{"formula": "F-43m phase of ZnSe with Sb-for-Se substitution at 6.25% of the Se positions (doping level 1.4×10²¹ cm⁻³)", "case": "non-SOC calculation, ordered array of neutral impurities, host at its undoped r2SCAN lattice constants", "xc": "TASK on r2SCAN geometries", "remark": "not checked against measurements; its carriers are neither clearly free nor bound; the valence band edge is ill-defined", "calculated Sb p in-gap level position (majority spin, mean) relative to the valence band maximum [eV]": 0.17, "calculated E_min − E_VBM of the majority-spin Sb p in-gap band [eV]": -0.07, "calculated top of the majority-spin Sb p level in the gap above the valence band edge [eV]": 0.48, "occupation of the majority-spin Sb-p level between the VBM and CBM [%]": 93, "fraction on the antimony atom of the majority-spin Sb p level in the gap [%]": 39}